Computed values

Within optB88-vdW//rev-vdW-DF2, the reaction Si2Cl6* → 2 SiCl3* on Si-terminated NbSi2(10-12) precovered with 3.9 CH3O per nm² (surface cell area 1.53 nm²) (remark: the same calculation in rev-vdW-DF2 missed its lab check on clean surfaces' barriers; the surface itself rearranges; the layer rearranges into a higher form than its reference, and a lower one may exist; an adsorbed state may be short-lived; only an estimate, as no saddle converged) is found to have an activation barrier from the adsorbed reactant of 0.89 eV. Within RPBE//r2SCAN+rVV10, the reaction SiHCl(g) → SiHCl* (addition to dangling bonds; the Si atom bridges the two sites) at the two atoms of one dimer (bare Si and bare Si) on clean Si(001)-2x1 (2.36 nm² surface cell) (remark: not checked against measurements) is found to have a reaction energy (from the separated reactants to the product) of -2.38 eV. Within rev-vdW-DF2, the reaction Rh(CH2CHCHCH2)(Cp)* + O* → Rh(cyclo[CCHCHCHCH])(CH2CHCHCH2)* + OH* on Rh(211) (remark: this method puts whole depositions too far uphill) is found to have a reaction energy (each species adsorbed separately) of -1.10 eV. The etch step (*O)2SiF2 + H2(g) → (*O)SiHF2 + *OH (H2 breaking the Si-O back bond) on α-quartz SiO2(0001) slab at a geminal hydroxyl coverage of 9.7 OH/nm² (1.44 nm² surface cell) was studied in HSE06-D3(BJ)//r2SCAN+rVV10 with a CCSD(T) cluster correction (remark: not checked against measurements), where its adsorption energy before reaction (negative if bound) equals -0.09 eV and its reaction energy (from the separated reactants to the product) equals 1.11 eV. Within HISS, Hf on In's site next to a vacancy of O in InGaZnO4 [P2/m] (with its cations ordered, on the In site with 6 O neighbours at a mean 2.19 Å and the O site with 1 Ga + 3 In neighbours at a mean 2.15 Å, net spin 1 μB at charge +2 and 0 μB at charge +1, in a metastable form at charge +1) (remark: one charge is never the lowest (negative U); the pair isn't bound at some charges) is found to have a mass-weighted displacement ΔQ between the charge states (+2/+1) of 4.48 amu^½ Å and a largest displacement of an atom between the charge states (+2/+1) of 0.26 Å. YTe2 [P4/nmm] (r2SCAN-relaxed structure) was studied in HSE06 + Boltzmann transport with a constant mean free path (remark: not checked against measurements; without dispersion, so weakly bound layers or chains may lie too far apart), where its transverse orbital magnetoresistance Δρ/ρ (averaged over three axes, with field times mean free path at 100 T nm) equals 1.0 %, its transverse orbital magnetoresistance Δρ/ρ (averaged over three axes, with field times mean free path at 1000 T nm) equals 50 %, its longitudinal orbital magnetoresistance Δρ/ρ (averaged over three axes, with field times mean free path at 100 T nm) equals 0.19 % and its longitudinal orbital magnetoresistance Δρ/ρ (averaged over three axes, with field times mean free path at 1000 T nm) equals 4.0 %. the reaction Co(CH3CH(CH2)CH3)Cl* → CoCl* + CH3CH(CH2)CH3* on Al/Co-terminated CoAl(110) was studied in rev-vdW-DF2, where its Co-C distance in the transition state (breaking bond) equals 2.41 Å, its magnitude of the transition state's imaginary frequency (rigid slab) equals 87 cm-1, its net Bader charge on the adsorbate in the transition state equals -0.77 e and its zero-point correction to the forward barrier equals -0.01 eV. the gas-phase addition Mo((CH3)3CN)2(N(CH3)2)2 + H2 → MoH((CH3)3CNH)((CH3)3CN)(N(CH3)2)2 was studied in ωB97X-D3(BJ), where its reaction entropy at 298 K and 1 bar equals -152.3 J/(mol K) and its zero-point contribution to the reaction enthalpy equals 30.9 kJ/mol. Within HSE06, an O vacancy near the interface of HfO2/SiO2 on the Si(001) substrate (2.7 Å deep in amorphous HfO2 from its first interface with SiO2, interface 2, site bonded to 3 Hf) (remark: one site in one model; this method missed its lab check) is found to have an isotropic Hf-177 hyperfine coupling of the atom with the most spin (charge state +1) of 159.3 MHz. the dissociative attachment process e + Co(O)H → H + CoO⁻ in the gas phase was studied in CCSD(T)//ωB97X-D3(BJ) (remark: not checked against measurements; some of this molecule's thresholds have a large triples correction; a ground state's spin is unsure), where its thermochemical threshold energy at 0 K equals 0.93 eV. a single oxygen vacancy near the interface between (100)-oriented orthorhombic Hf0.5Zr0.5O2 and the amorphous SiO2 beneath it (0.3 Å into the orthorhombic Hf0.5Zr0.5O2 from interface 1, at a site bonded to 1 Hf + 1 Si + 1 Zr, Fermi level at the VBM of orthorhombic Hf0.5Zr0.5O2, against O2 molecules) was studied in HSE06 (remark: one site in one model; not checked against measurements), where its formation energy (charge +2) equals -2.27 eV, its formation energy (charge +1) equals 2.37 eV, its formation energy (charge 0) equals 5.44 eV, its formation energy (charge -1) equals 10.47 eV and its formation energy (charge -2) equals 15.52 eV. Within GGA-PBEsol, polar orthorhombic (Pca21) Hf0.5Zr0.5O2 with Sc on 6.25% of the cation sites and compensating vacancies on 1.56% of the O sites (clamped to the polar phase's (001) plane at -1% biaxial strain, in its own lowest orientation, one quasi-random Hf15Zr15Sc2O63 cell) (remark: not checked against measurements) is found to have a shortest edge of the pseudocubic cell of 4.984 Å, a middle edge of the pseudocubic cell of 5.100 Å and a longest edge of the pseudocubic cell of 5.181 Å. the reaction Al(Me-amd)Cl* → Al(Me-amd)* + Cl* on Al-terminated θ-CuAl2(001) (Me-amd: N,N'-dimethylacetamidinate) was studied in harmonic transition-state theory on RPBE//rev-vdW-DF2, where its log10 of the forward rate constant in s⁻¹ (200 °C) equals 3.8, its log10 of the forward rate constant in s⁻¹ (300 °C) equals 5.5, its log10 of the forward rate constant in s⁻¹ (400 °C) equals 6.6 and its log10 of the backward rate constant in s⁻¹ (300 °C, per site at unit coverages) equals 9.1. The reaction SiH2Cl2(g) → SiH2Cl* + Cl* (dissociative adsorption; SiH2Cl goes to the C atom and Cl to the Si atom) at an atom of a step's edge and a top atom bonded to it (bare C and bare Si) on H-covered 4H-SiC(0001) with bilayer steps, apart from the reacting sites (2.62 nm² surface cell) was studied in r2SCAN+rVV10 (remark: not checked against measurements), where its adsorption energy before reaction (negative if bound) equals -0.47 eV and its reaction energy (from the separated reactants to the product) equals -2.78 eV. Ru(0001) with adsorbed CH2C(C)C(C)CHO was studied in rev-vdW-DF2, where its net Bader charge on the adsorbate equals -1.46 e, its work function change on adsorption (one adsorbate per 1.02 nm²) equals -0.30 eV and its highest harmonic wavenumber of the adsorbate equals 3135 cm-1. Within GGA-PBEsol, interstitial Zn in MgO [Fm-3m] (charge +2) is found to have a distance from Zn to O (the 4 nearest O) of 1.88 Å, a stretching force constant between Zn and O (the 4 nearest O) of 12.0 eV/Å², a distance from Zn to Mg (the 4 nearest Mg) of 2.26 Å and a stretching force constant between Zn and Mg (the 4 nearest Mg) of 9.1 eV/Å². Within ωB97M-V//ωB97X-D3(BJ), the gas-phase dissociative ionization e⁻ + CoCl2(tmeda) → CoCl(tmeda) + Cl⁺ + 2 e⁻ (tmeda: tetramethylethylenediamine) (remark: not checked against measurements) is found to have a thermochemical threshold energy at 0 K of 17.28 eV. CpH adsorbed on bare Mo(110) (coverage 0.89 per nm², intact) was studied in r2SCAN+rVV10, where its deformation energy of the surface equals 0.35 eV, its deformation energy of the adsorbate equals 2.01 eV, its interaction energy of the deformed adsorbate and surface equals -5.17 eV and its nonlocal dispersion term of the adsorption energy equals -0.57 eV. perovskite-phase CaTiO3 with 1 aluminum and 1 tantalum co-substituted for titanium in every 8 formula units (lowest-energy configuration found, zero stress, space group P-1, pseudocubic axes with a ≤ b ≤ c) was studied in PBEsol on r2SCAN+rVV10 geometries (remark: this method missed its lab check), where its optical permittivity along a equals 5.78, its optical permittivity along b equals 5.81 and its optical permittivity along c equals 5.81. Within rev-vdW-DF2, an adlayer of IrCp on Si-terminated IrSi(011) (axes b < a < c) (surface cell area 1.57 nm²) (remark: not checked against measurements) is found to have a mean formation energy per adsorbate (0.6 per nm², against Ir(s), CH4(g) and H2(g)) of 4.76 eV, a mean formation energy per adsorbate (1.3 per nm², against Ir(s), CH4(g) and H2(g)) of 4.75 eV, a mean formation energy per adsorbate (1.9 per nm², against Ir(s), CH4(g) and H2(g)) of 4.73 eV, a mean formation energy per adsorbate (2.5 per nm², against Ir(s), CH4(g) and H2(g)) of 4.70 eV, a mean formation energy per adsorbate (3.2 per nm², against Ir(s), CH4(g) and H2(g)) of 5.05 eV and a mean formation energy per adsorbate (3.8 per nm², against Ir(s), CH4(g) and H2(g)) of 5.41 eV. Bis(cyclopentadienyl)dihydridomolybdenum adsorbed on a full inhibitor layer of acetic acid (bound by AcOH + OH* → C2H3O2* + H2O; 5.4 per nm²) on a-Al2O3 (7.2 OH/nm²) (lateral cell area 1.11 nm², under 10 Pa of gas) was studied in transition-state theory on ωB97M-V//r2SCAN+rVV10 (remark: not checked against measurements; one patch of a glass that a learned potential made; the reference layer relaxed to a lower form; the slab has a lower form; with estimated vibrations), where its log10 of the equilibrium fractional coverage by the intact molecule, ignoring reactions (250 °C) equals -6.8. An In atom (bonded to 4 O; to 5 O without the defect; 3.34 Å from the defect) at an O vacancy (charge 0; the missing O was bonded to 3 In; nearest metals In at 1.3 Å, In at 2.2 Å, In at 3.0 Å, Zn at 3.3 Å and In at 3.3 Å) in amorphous mixed oxide of indium, gallium and zinc in the atomic proportions 5:1:6 was studied in LAK on r2SCAN geometries (remark: such values missed their lab check, which had only other elements; a learned potential made the glass; includes a lasting rearrangement of the glass), where its quadrupole coupling C_Q of ¹¹⁵In equals 217 MHz. (O2)_i in amorphous In–Ga–Zn–O (In:Ga:Zn = 2:1:2) (void-edge site that at charge 0 holds triplet O2 bound end-on to Zn, O–Zn = 2.36 Å, distal O not bonded to a metal) was studied in r²SCAN (remark: a learned potential made the glass; not checked against measurements, and a related check on crystals missed; one site in one model), where its transition level below conduction band (0/-2) equals 0.03 eV. Within RPBE//PBE0-D3(BJ), the gas-phase reaction AlH2(hfac) → Al(hfac) + H2 (hfac: hexafluoroacetylacetonate) (remark: not checked against measurements) is found to have a reaction enthalpy at 298 K of 107.1 kJ/mol. The reaction SiH2I2(g) → SiH2I* + I* (dissociative adsorption) at the two atoms of one dimer (bare Ge and bare Ge) on otherwise H-covered Ge(001) with a (2×1) reconstruction (2.56 nm² surface cell) was studied in transition-state theory on RPBE//r2SCAN+rVV10 (remark: r2SCAN+rVV10 missed its lab check on barriers), where its log10 of the rate of crossing the barrier in s⁻¹ (from the gas at 1 Torr, per free site, 300 °C) equals -2.0, its log10 of the rate of crossing the barrier in s⁻¹ (from the gas at 1 Torr, per free site, 400 °C) equals -1.6 and its log10 of the rate of crossing the barrier in s⁻¹ (from the gas at 1 Torr, per free site, 500 °C) equals -1.4. wurtzite-type AlN with scandium substituted on 27.1% of the cation sites (biaxially strained (+1%) (0001) film, single Al35Sc13N48 SQS, coherent polarization reversal through the layered hexagonal phase) was studied in HSE06 on r2SCAN+rVV10 geometries (remark: not checked against measurements), where its switching barrier equals 205.4 meV per formula unit. Within r²SCAN, an Al atom (bonded to 3 O at 1.80 to 1.91 Å, 1 W at 2.65 Å and 1 Al at 2.81 Å; 2.4 Å into the amorphous Al2O3 from the electrode's outer plane) in a stack of a-Al2O3 between tungsten (110) contacts (remark: one small model of the interface; the stack has a lower, rebuilt form) is found to have a Bader charge of Al (ground state) of 2.23 e and a gain of electrons on the atom with a core hole (in the bands within about 1 eV of the Fermi level) of 0.03. Within PBEsol ΔSCF on r2SCAN+rVV10 geometries, a Co atom (bonded to 7 C, and to 2 Ir of the surface) of intact adsorbed CoCp(CO)2 on clean Ir(111) surface (at a coverage of 0.98/nm²) (remark: not checked against measurements; partly dissociated, with a bond stretched by over 18%; at best metastable, as a reacted form is lower; less sure for a transition metal in a compound) is found to have a core-level Co 2p3/2 binding-energy shift (relative to Co bonded to 7 C in gaseous CoCp(CO)2, after adding the adsorbate-free surface's work function) of -1.89 eV. the gas-phase reaction Al(CH2CHCH2)I2 → AlHI2 + CH2CCH2 was studied in CCSD(T)//PBE0-D3(BJ) (remark: not checked against measurements), where its reaction enthalpy at 298 K equals 169.2 kJ/mol. surface decomposition of BBB* to B2* + B* on the Al termination of RuAl(100) was studied in harmonic transition-state theory on RPBE//rev-vdW-DF2 (remark: the saddle has no imaginary mode on a rigid slab), where its log10 of the forward rate constant in s⁻¹ (200 °C) equals -8.0, its log10 of the forward rate constant in s⁻¹ (300 °C) equals -4.3, its log10 of the forward rate constant in s⁻¹ (400 °C) equals -1.8 and its log10 of the backward rate constant in s⁻¹ (300 °C, per site at unit coverages) equals 11.5. Within transition-state theory on ωB97M-V//r2SCAN+rVV10, the reaction Ru(tmm)(CO)3 → RuC7H6O3(NH2)* (in which the surface's Si-N bond parts, with what it took from the surface in brackets; Ru(tmm)(CO)3 = tricarbonyl(trimethylenemethane)ruthenium) on a-Si3N4 with 4.3 NH2/nm² and 4.3 NH/nm² (lateral cell area 1.16 nm², under 10 Pa of gas) (remark: r2SCAN+rVV10 missed its lab check on sticking probabilities; its edge-sharing tetrahedra may be unusually reactive; one patch of a glass that a learned potential made; the slab has a lower form; with estimated vibrations) is found to have a log10 of the rate constant of the reaction from the adsorbed state in s⁻¹ (250 °C) of -5.7. The reaction [C11H19O2]* + HfCp(NMe2)3 → NMe2* + [C11H19O2]Hf(C5H5)(NMe2)2* (HfCp(NMe2)3 = (cyclopentadienyl)tris(dimethylamido)hafnium) at a full inhibitor layer of 2,2,6,6-tetramethyl-3,5-heptanedione (enol) (bound by Hthd + OH* → C11H19O2* + H2O; 1.7 per nm²), less one molecule per cell, on amorphous HfO2 with 6.7 OH per nm² (1.19 nm² cell) was studied in optB88-vdW//r2SCAN+rVV10 (remark: not checked against measurements; from a constrained structure, not a true saddle; one patch of a glass that a learned potential made), where its transition-state energy (relative to the separated reactants) equals 1.28 eV and its activation barrier (from the adsorbed state) equals 2.72 eV.